First-principles data

| crystal | space group | theory | result |
|---|---|---|---|
| InSb₂Te | P1̄ | DFT (PBEsol) | E_form -0.09 eV atom⁻¹ |
| VPt₂Al | Fm3̄m | SCAN+rVV10 | magnetic moment 0.59 μB/atom |